Simulation summary

DD-r²SCAN predicts that a tantalum atom occupying an aluminum lattice site in corundum (alumina) (net spin 2 μB at charge 0 and 3 μB at charge -1) (remark: such values missed their lab check) has a relaxation energy (charge 0, from the geometry of charge -1) of 1.15 eV, a Huang Rhys factor (charge 0, from the geometry of charge -1) of 13, an effective phonon energy (charge 0, along the 0/-1 configuration coordinate) of 78 meV, a relaxation energy (charge -1, from the geometry of charge 0) of 1.11 eV, a Huang Rhys factor (charge -1, from the geometry of charge 0) of 13 and an effective phonon energy (charge -1, along the 0/-1 configuration coordinate) of 75 meV.
r2SCAN predicts that S on O's site in HfZrO4 (Pc) (on the O site with 2 Hf + 1 Zr neighbours at a mean 2.11 Å, net spin 1 μB at charge +1 and 0 μB at charge 0) (remark: one charge is never the lowest (negative U); such values missed their lab check) has a relaxation energy (charge +1, from the geometry of charge 0) of 0.78 eV, a Huang Rhys factor (charge +1, from the geometry of charge 0) of 22, an effective phonon energy (charge +1, along the +1/0 configuration coordinate) of 27 meV, a relaxation energy (charge 0, from the geometry of charge +1) of 0.91 eV, a Huang Rhys factor (charge 0, from the geometry of charge +1) of 25 and an effective phonon energy (charge 0, along the +1/0 configuration coordinate) of 28 meV.
r2SCAN gives substitutional carbon adjacent to substitutional arsenic in diamond-cubic germanium (net spin 0 μB at charge +1 and 1 μB at charge 0) (remark: a lower electronic state was found; the pair isn't bound at some charges; such values missed their lab check) a relaxation energy (charge +1, from the geometry of charge 0) of 0.48 eV, a Huang Rhys factor (charge +1, from the geometry of charge 0) of 20, an effective phonon energy (charge +1, along the +1/0 configuration coordinate) of 25 meV and an effective phonon energy (charge 0, along the +1/0 configuration coordinate) of 13 meV.
HISS gives Bi on Si's site next to Sb on Si's site in diamond cubic Si (Fd-3m) (net spin 0 μB at charge +2 and 1 μB at charge +1) (remark: the pair isn't bound at some charges; such values missed their lab check) a relaxation energy (charge +2, from the geometry of charge +1) of 0.04 eV, a Huang Rhys factor (charge +2, from the geometry of charge +1) of 2.7, an effective phonon energy (charge +2, along the +2/+1 configuration coordinate) of 15 meV, a relaxation energy (charge +1, from the geometry of charge +2) of 0.03 eV, a Huang Rhys factor (charge +1, from the geometry of charge +2) of 2.4 and an effective phonon energy (charge +1, along the +2/+1 configuration coordinate) of 13 meV.
DD-r²SCAN predicts that Co on Si's site in 3C-SiC (F-43m) (net spin 0 μB at charge +1 and 1 μB at charge 0) (remark: a lower electronic state was found; such values missed their lab check) has a relaxation energy (charge +1, from the geometry of charge 0) of 0.43 eV, a Huang Rhys factor (charge +1, from the geometry of charge 0) of 6.0, an effective phonon energy (charge +1, along the +1/0 configuration coordinate) of 65 meV, a relaxation energy (charge 0, from the geometry of charge +1) of 0.41 eV, a Huang Rhys factor (charge 0, from the geometry of charge +1) of 6.0 and an effective phonon energy (charge 0, along the +1/0 configuration coordinate) of 62 meV.
HSE06 gives B on Si's site next to C on Si's site in beta-Si3N4 (P63/m) (net spin 1 μB at charge 0 and 0 μB at charge -1, in a metastable form at charge 0) (remark: the pair isn't bound at some charges; from an extrapolated curve; such values missed their lab check) a relaxation energy (charge 0, from the geometry of charge -1) of 0.67 eV and a Huang Rhys factor (charge 0, from the geometry of charge -1) of 9.5.
HISS gives Zn on Al's site next to a vacancy of Al in wurtzite AlN (P63mc) (net spin 3 μB at charge -1 and 2 μB at charge -2) (remark: the spin is unsure; the pair isn't bound at some charges; such values missed their lab check) a relaxation energy (charge -1, from the geometry of charge -2) of 0.80 eV, a Huang Rhys factor (charge -1, from the geometry of charge -2) of 12, an effective phonon energy (charge -1, along the -1/-2 configuration coordinate) of 60 meV, a relaxation energy (charge -2, from the geometry of charge -1) of 0.85 eV, a Huang Rhys factor (charge -2, from the geometry of charge -1) of 12 and an effective phonon energy (charge -2, along the -1/-2 configuration coordinate) of 63 meV.
DD-r²SCAN gives a hydrogen interstitial defect adjacent to a manganese atom occupying a gallium lattice site in alpha-gallium nitride (net spin 3 μB at charge +2 and 4 μB at charge +1) (remark: the pair isn't bound at some charges; such values missed their lab check) a relaxation energy (charge +2, from the geometry of charge +1) of 0.58 eV, a Huang Rhys factor (charge +2, from the geometry of charge +1) of 14, an effective phonon energy (charge +2, along the +2/+1 configuration coordinate) of 36 meV, a relaxation energy (charge +1, from the geometry of charge +2) of 0.74 eV, a Huang Rhys factor (charge +1, from the geometry of charge +2) of 17 and an effective phonon energy (charge +1, along the +2/+1 configuration coordinate) of 39 meV.